With MACE-MPA-0 (machine-learned potential), we obtain for ZrCo2P2 (P-3m1) (+3% uniaxial strain along [11-20], other dimensions held) a softest optical mode frequency at q = 0 (negative if unstable) of 131.7 cm-1. Calculations on Fe3Zn (Pm-3m) with r2SCAN meta-GGA yield a softest optical mode frequency at q = 0 (negative if unstable) of 199.1 cm-1. With vdW-DF-C09, we obtain for LaWN2 (P4/mmm) a softest optical mode frequency at q = 0 (negative if unstable) of 149.1 cm-1. With r2SCAN meta-GGA, we obtain for Rh3Ag2Sb (P-3m1) (+1.2% biaxial strain in the (0001) plane) a softest optical mode frequency at q = 0 (negative if unstable) of 74.60 cm-1. With DFT (PBEsol), we obtain for CdHg2ZnTe4 (P-4m2) (-2% biaxial strain in the (110) plane) a softest optical mode frequency at q = 0 (negative if unstable) of 22.22 cm-1. With DFT-LDA, we obtain for Ag2TeCl6 (R-3) a softest optical mode frequency at q = 0 (negative if unstable) of 23.60 cm-1. Calculations on RhZnCu4 (F-43m) with HISS yield a softest optical mode frequency at q = 0 (negative if unstable) of 10.97 cm-1. Calculations on B3As2Sb (I-4m2) with DFT (PBEsol) yield a softest optical mode frequency at q = 0 (negative if unstable) of 132.1 cm-1, an average lattice thermal conductivity at 300 K of 289.0 W/(m·K), a lattice thermal conductivity perpendicular to the c axis at 300 K of 351.9 W/(m·K) and a mean phonon thermal conductivity κ_ph at 300 K, excluding phonon-isotope scattering of 348.0 W/(m·K). With r2SCAN meta-GGA, we obtain for InGa5NPSb4 (Pmm2) a softest optical mode frequency at q = 0 (negative if unstable) of 46.36 cm-1. Calculations on tantalum disulfide (R-3m) with DFT-LDA yield a softest optical mode frequency at q = 0 (negative if unstable) of 229.3 cm-1. Calculations on CuNiSb (F-43m) with DFT (PBEsol) yield a softest optical mode frequency at q = 0 (negative if unstable) of 149.0 cm-1, an electron-phonon coupling constant λ of 0.336 and an electronic MFP λ_e (T = 300 K) of 10.66 nm. Calculations on B4N2PAs (P3m1) (at 12 GPa) with GFN1-xTB (tight binding) yield a softest optical mode frequency at q = 0 (negative if unstable) of 129.1 cm-1. Calculations on Zr4PdAu (P4/mmm) with DFT (PBEsol) yield a softest optical mode frequency at q = 0 (negative if unstable) of 61.05 cm-1. Calculations on MnFeGa2 (Fm-3m) (on the lattice of MnFeAl2) with r2SCAN meta-GGA yield a softest optical mode frequency at q = 0 (negative if unstable) of 171.6 cm-1. Calculations on AgCu5 (P4/mmm) with HISS yield a softest optical mode frequency at q = 0 (negative if unstable) of 74.00 cm-1. Calculations on SnB2O3H2 (P31m) (on the lattice of SnB2O3F2) with rVV10 yield a softest optical mode frequency at q = 0 (negative if unstable) of 127.9 cm-1. With DFT (PBEsol), we obtain for GeSi6C (P3m1) (+1% biaxial strain in the (0001) plane) a softest optical mode frequency at q = 0 (negative if unstable) of 62.15 cm-1. With BEEF-vdW, we obtain for Ta2PtPd (Cmmm) (+1.5% biaxial strain in the (001) plane) a softest optical mode frequency at q = 0 (negative if unstable) of 55.33 cm-1. With DFT (PBEsol), we obtain for HfZrTi2N4 (Cmmm) a softest optical mode frequency at q = 0 (negative if unstable) of 104.8 cm-1, an electron-phonon coupling constant λ of 0.849 and an electronic MFP λ_e (T = 300 K) of 3.514 nm. With HISS, we obtain for HfCu3S4 (P-43m) (on the lattice of HfAg3S4) a softest optical mode frequency at q = 0 (negative if unstable) of -107.3 cm-1. Calculations on PdPt7Si4 (I-42m) with r2SCAN meta-GGA yield a softest optical mode frequency at q = 0 (negative if unstable) of 80.92 cm-1. Calculations on NaFeO3 (R-3c) (on the lattice of NaRuO3) with CHGNet 0.3.0 (machine-learned potential) yield a softest optical mode frequency at q = 0 (negative if unstable) of 29.79 cm-1. Calculations on Li2HfI6 (R-3) with HSE06+D3 yield a softest optical mode frequency at q = 0 (negative if unstable) of 46.67 cm-1. With r²SCAN+rVV10, we obtain for SnZnSe2 (P6_3mc) a softest optical mode frequency at q = 0 (negative if unstable) of 16.93 cm-1. Calculations on LaGaSe2 (P2_1/m) with DFT (PBEsol) yield a softest optical mode frequency at q = 0 (negative if unstable) of 58.90 cm-1, a one-third of the trace of the high-frequency dielectric tensor of 12.96 and an orientationally averaged refractive index in the long-wavelength limit of 3.600. Calculations on GeClBr (C2/m) with DFT-LDA yield a softest optical mode frequency at q = 0 (negative if unstable) of 60.16 cm-1. Calculations on CaO2 (Immm) with vdW-DF2 yield a softest optical mode frequency at q = 0 (negative if unstable) of 217.9 cm-1. With PET-OMat-S (machine-learned potential), we obtain for silver cadmium iodide (I-42m) (-1.2% biaxial strain in the (100) plane) a softest optical mode frequency at q = 0 (negative if unstable) of 27.03 cm-1. Calculations on Hf2PtS5Se (P3m1) (-1% uniaxial strain along [1-100]) with rVV10 yield a softest optical mode frequency at q = 0 (negative if unstable) of 21.15 cm-1. With HSE06 hybrid DFT, we obtain for Li5Ni (P-62m) a softest optical mode frequency at q = 0 (negative if unstable) of 111.3 cm-1. With r2SCAN meta-GGA, we obtain for MgZrCo (Cmcm) (at 6 GPa) a softest optical mode frequency at q = 0 (negative if unstable) of 100.4 cm-1. With MACE-MPA-0+D3(BJ) (machine-learned potential), we obtain for HfZr2O6 (P-31m) a softest optical mode frequency at q = 0 (negative if unstable) of -37.53 cm-1.